Computed values

Crystal  Space group  Method  Result  expt.
monoclinic H4B2O4  No. 14  r²SCAN+rVV10 shifted to the HSE06 gap  refractive index at 589 nm (at 28° from c) 1.48; refractive index at 589 nm (along b) 1.61; refractive index at 589 nm (at 51° from a) 1.62  -
trigonal Zr3I2Br4  No. 156  r²SCAN+rVV10 shifted to the HSE06 gap  refractive index at 589 nm (across c) 4.80; refractive index at 589 nm (along c) 2.45  -
monoclinic Rb3NaCu2Cl8  No. 12  r²SCAN+rVV10 shifted to the HSE06 gap  refractive index at 589 nm (at 47° from a) 1.71; refractive index at 589 nm (at 42° from c) 1.81; refractive index at 589 nm (along b) 1.97  -
monoclinic SrTe3O8  No. 15  r²SCAN shifted to the HSE06 gap  refractive index at 589 nm (along b) 2.04; refractive index at 589 nm (at 29° from c) 2.05; refractive index at 589 nm (at 55° from a) 2.20  -
orthorhombic Ge2Ta2O7  No. 36  r²SCAN shifted to the HSE06 gap  refractive index at 589 nm (along a) 2.31; refractive index at 589 nm (along b) 2.35; refractive index at 589 nm (along c) 2.32  -
Kurrol's salt (NaPO3)  No. 14  r²SCAN shifted to the HSE06 gap  refractive index at 589 nm (at 55° from c) 1.53; refractive index at 589 nm (at 24° from a) 1.53; refractive index at 589 nm (along b) 1.54  NaPO3 (amorphous): refractive index 1.482 (at 589 nm, Graham's salt glass)
TlGeVCl6  P312  r²SCAN+U+rVV10 shifted to the HSE06 gap  refractive index at 589 nm (across c) 2.06; refractive index at 589 nm (along c) 2.02  -
tetragonal MgBeSi2P4  No. 82  r²SCAN shifted to the HSE06 gap  refractive index at 589 nm (across c) 3.09; refractive index at 589 nm (along c) 3.14  -
monoclinic Y2AmF8  No. 12  r²SCAN shifted to the HSE06 gap  refractive index at 589 nm (at 6° from c) 1.66; refractive index at 589 nm (nearly perpendicular to the bc plane) 1.67; refractive index at 589 nm (along b) 1.67  -
tetragonal Ca4ZnCoSi4O14  No. 81  r²SCAN+U shifted to the HSE06 gap  refractive index at 589 nm (across c) 1.70; refractive index at 589 nm (along c) 1.71  -
tetragonal Tl2PtBr2Cl4  No. 139  r²SCAN+rVV10 shifted to the HSE06 gap  refractive index at 589 nm (across c) 2.33; refractive index at 589 nm (along c) 2.47  -
monoclinic RbPuBr5  No. 15  r²SCAN+rVV10 shifted to the HSE06 gap  refractive index at 589 nm (at 23° from c) 1.99; refractive index at 589 nm (along b) 2.35; refractive index at 589 nm (at 46° from a) 2.59  -
Rb3HgGe2Br9  P-3m1  r²SCAN+rVV10 shifted to the HSE06 gap  refractive index at 589 nm (across c) 1.66; refractive index at 589 nm (along c) 1.48  -
monoclinic Sr6CoRu2O12  No. 12  r²SCAN+U shifted to the HSE06 gap  refractive index at 589 nm (perpendicular to the ab plane) 2.28; refractive index at 589 nm (along b) 2.71; refractive index at 589 nm (along a) 3.82  -
hexagonal SrMnO3  No. 186  r²SCAN+U shifted to the HSE06 gap  refractive index at 589 nm (across c) 2.12; refractive index at 589 nm (along c) 2.42  -
hexagonal NaC3O3N3H3Cl  No. 194  r²SCAN shifted to the HSE06 gap  refractive index at 589 nm (across c) 1.76; refractive index at 589 nm (along c) 1.46  -
K4Ce3S8  R-3m  r²SCAN+rVV10 shifted to the HSE06 gap  refractive index at 589 nm (across c) 2.66; refractive index at 589 nm (along c) 2.23  -
tetragonal K2CaCdAs2  No. 115  r²SCAN+rVV10 shifted to the HSE06 gap  refractive index at 589 nm (across c) 3.15; refractive index at 589 nm (along c) 3.06  -
monoclinic C8H7KO2Se  No. 14  r²SCAN+rVV10 shifted to the HSE06 gap  refractive index at 589 nm (along b) 1.83; refractive index at 589 nm (at 25° from c) 1.84; refractive index at 589 nm (at 36° from a) 1.95  -
orthorhombic BaEuAl4O8  No. 44  r²SCAN shifted to the HSE06 gap  refractive index at 589 nm (along a) 1.72; refractive index at 589 nm (along b) 1.72; refractive index at 589 nm (along c) 1.73  -
orthorhombic TaF5  No. 62  r²SCAN+rVV10 shifted to the HSE06 gap  refractive index at 589 nm (along a) 1.52; refractive index at 589 nm (along b) 1.52; refractive index at 589 nm (along c) 1.53  -
C6H12Cl4Hg2N4  Fddd  r²SCAN+rVV10 shifted to the HSE06 gap  refractive index at 589 nm (along a) 1.95; refractive index at 589 nm (along b) 1.84; refractive index at 589 nm (along c) 1.83  -
monoclinic BiInAl2S6  No. 15  r²SCAN shifted to the HSE06 gap  refractive index at 589 nm (at 39° from c) 2.72; refractive index at 589 nm (along b) 2.80; refractive index at 589 nm (at 50° from a) 2.84  -
monoclinic C3H6N2O4  No. 14  r²SCAN+rVV10 shifted to the HSE06 gap  refractive index at 589 nm (along b) 1.47; refractive index at 589 nm (at 15° from a) 1.71; refractive index at 589 nm (at 29° from c) 1.75  -